Calculated properties

Task: estimate the r²SCAN result for the Cl interstitial (Cl_i) in Ta2N (P-31m, No. 162) (most stable site, Cl takes a site of N and pushes that atom out, Cl next to 6 Ta and 1 N, host N displaced off the lattice sites, Cl taken from HCl with release of H2) (remark: not checked against measurements; the lowest interstitial has a host atom off its site, which may take a high barrier to reach).
Answer: heat of solution without zero-point correction 6.31 eV and heat of solution with zero-point correction 6.32 eV

Q: What does r²SCAN give for a Ru atom occupying a vanadium lattice site (Ru_V) in V2N (P-31m, No. 162) (remark: not checked against measurements)?
A: The solution energy of Ru relative to bulk Ru and bulk V is 2.11 eV.

Q: What does r2SCAN+rVV10 give for one H2O molecule in InGaZnO4 (amorphous) (at one cell's lowest site, centred 2.07 Å from the nearest atom of the undisturbed glass, closest contact H to O 1.62 Å) (remark: not checked against measurements; a learned potential made the glass; for the intact gas, which may also react with the glass)?
A: The incorporation energy E_inc (free-gas reference, negative means bound) is -0.94 eV and the zero-point energy correction to the solution energy is 0.12 eV.

Task: estimate the r2SCAN+rVV10 result for one triplet O2 molecule in SiO2 (amorphous, Si:OH = 6:1, model formula Si36O75H6) (at one cell's lowest site, centred 2.9 Å from the nearest atom of the undisturbed glass, closest contact O to H 2.89 Å) (remark: not checked against measurements; the glass is a bond-switching model; the search can miss sites where the gas takes an electron or reacts).
Answer: incorporation energy E_inc (free-gas reference, negative means bound) -0.31 eV and zero-point energy correction to the solution energy 0.02 eV

Q: What does optB86b-vdW on r2SCAN geometries give for a Si atom occupying a W lattice site (Si_W) in WC (P-6m2, No. 187) (remark: not checked against measurements)?
A: The solution energy of Si relative to bulk Si and bulk W is 4.34 eV.

Task: estimate the r2SCAN on r2SCAN+rVV10 geometries result for one NO molecule in amorphous SiN:H containing 20 at.% hydrogen (modeled as Si44N62H26) (at one cell's lowest site, centred 2.8 Å from the nearest atom of the undisturbed glass, closest contact N to H 2.39 Å) (remark: not checked against measurements; the glass is a bond-switching model; the search can miss sites where the gas takes an electron or reacts).
Answer: incorporation energy E_inc (free-gas reference, negative means bound) -0.22 eV

Q: What does r²SCAN give for the Cu interstitial (Cu_i) in VN (P-6m2, No. 187) (remark: not checked against measurements)?
A: The solution energy of Cu relative to bulk Cu is 8.69 eV.

Q: What does HSE06 on r2SCAN geometries give for an extra K atom in amorphous SiOₓ with x = 1.5 (charge +1, Fermi level at mid-gap, mean over cells' lowest sites) (remark: not checked against measurements; the glass is a bond-switching model)?
A: The solution energy relative to a free K atom is -2.32 eV.

Q: What does RPBE on r2SCAN geometries give for a Li atom occupying a Cu lattice site (Li_Cu) in CuAl2 (I4/mcm, No. 140) (rich limits set by the pure elements or spontaneous vacancies, ignoring other compounds) (remark: not checked against measurements)?
A: The solution energy of Li under Cu-rich conditions, relative to bulk Li is 0.58 eV and the solution energy of Li under Al-rich conditions, relative to bulk Li is 0.13 eV.

Task: estimate the r²SCAN result for O at a vacancy trap on the Al sublattice of Al3Sc (Pm-3m, No. 221) (O next to 3 Al and 2 Sc, including the vacancy's formation, O taken from O2 gas, removed Al referred to the pure element) (remark: not checked against measurements).
Answer: heat of solution without zero-point correction -1.89 eV and heat of solution with zero-point correction -1.88 eV

Q: What does HSE06 on r2SCAN geometries give for an extra Cu atom in amorphous GeSe (charge 0, mean over cells' lowest sites) (remark: not checked against measurements; a learned potential made the glass; charge or spin leaves the guest in some cells)?
A: The solution energy relative to a free Cu atom is -2.88 eV.

Q: What does HSE06 on r2SCAN geometries give for an interstitial Ga impurity in hydrogenated silicon carbonitride dielectric (amorphous SiCN:H, [H] = 21 at.%) (charge +3, Fermi level at mid-gap, mean over cells' lowest sites) (remark: not checked against measurements; the glass is a bond-switching model; the guest binds to a flaw of the glass in some cells; the glass settled further in some cells)?
A: The solution energy relative to a free Ga atom is -0.38 eV.